Al2NP (space group Pmn21, orthorhombic) by GGA-PBEsol → elastic Debye temperature 584.3 K